Calculated properties

[optB88-vdW//r²SCAN+rVV10] bare C54-TiSi2(001), MoO2Cl2 adsorbed on a full inhibitor layer of trimethoxy(propyl)silane (bound by Si(nPr)(OMe)3 → SiC5H13O2* + CH3O*; 1.3 per nm²), less one molecule per cell,, 1.57 nm² cell (remark: not checked against measurements; the slab has a lower form): molecular adsorption energy (negative if bound) = -4.73 eV
[HSE06-D3(BJ)//r²SCAN+rVV10] a-SiO2 with an OH site density of 4.1 sites/nm², tricarbonyl(1,3-cyclohexadiene)ruthenium adsorbed on a full inhibitor layer of butylphosphonic acid (bound by BuPO3H2 + OH* → PC4H10O3* + H2O; 3.4 per nm²), 1.45 nm² cell (remark: not checked against measurements; one patch of a glass that a learned potential made; the slab has a lower form): molecular adsorption energy (negative if bound) = -0.76 eV
[rev-vdW-DF2//r²SCAN+rVV10] clean Ru(0001), phenylphosphonic acid adsorbed, 1.01 nm² cell (remark: this method missed its lab check on desorption): molecular adsorption energy (negative if bound) = -3.30 eV
[rev-vdW-DF2//r²SCAN+rVV10] Si0.5Ge0.5(100)(2×1) at 1 ML H coverage (one H on each dimer atom), tricarbonyl(trimethylenemethane)ruthenium adsorbed, 1.22 nm² cell (remark: not checked against measurements; one random arrangement of the alloy): molecular adsorption energy (negative if bound) = -0.39 eV
[rev-vdW-DF2//r²SCAN+rVV10] clean Mo(110), MoOCl4 adsorbed on a full inhibitor layer of acetic acid (bound by AcOH → C2H3O* + O* + ½ H2; 3.9 per nm²), 1.54 nm² cell (remark: not checked against measurements): molecular adsorption energy (negative if bound) = -1.60 eV
[RPBE//r²SCAN+rVV10] bare Cu(111), WCl5 adsorbed, 0.88 nm² cell (remark: not checked against measurements): molecular adsorption energy (negative if bound) = -0.02 eV
[ωB97M-V//r²SCAN+rVV10] amorphous WO3 with 4.1 OH per nm² (a model of tungsten's native oxide), Hf(NO3)4 adsorbed, 1.46 nm² cell (remark: not checked against measurements; one patch of a glass that a learned potential made): molecular adsorption energy (negative if bound) = -1.46 eV
[HSE06-D3(BJ)//r²SCAN+rVV10] amorphous Si3N4 surface with 4.3 NH2 nm⁻² and 4.3 NH nm⁻², MoO2Br2 adsorbed on a full inhibitor layer of acetic acid (bound by AcOH + NH2* → C2H3O2* + NH3; 4.3 per nm²), less one molecule per cell,, 1.16 nm² cell (remark: not checked against measurements; one patch of a glass that a learned potential made; the slab has a lower form): molecular adsorption energy (negative if bound) = -1.49 eV